kesterite-type CZGS(112) | DFT-r2SCAN (remark: may be polar) | E_surf 0.61 J/m2
Fe₃Ni₂(103) (I4/mmm, #139) | DFT-r2SCAN | E_surf 2.50 J/m2
As₄BaCu₂(115) (Fddd, #70) | DFT-r2SCAN | E_surf 0.48 J/m2
Cd3Se2S (Cmc21), (010) surface | r²SCAN+rVV10 | E_surf 0.46 J/m2
AsIn₄P₃(010) (Amm2, #38) | r²SCAN+rVV10 | E_surf 0.80 J/m2
CaSi₃Sr₄(102) (I4/mcm, #140) | DFT-r2SCAN | E_surf 0.73 J/m2
Cu₂NaTe₂(20-21) (P-3m1, #164) | r²SCAN+rVV10 | E_surf 0.40 J/m2
CrTeBr (Pmmn), (001) surface | r²SCAN+rVV10 | E_surf 0.14 J/m2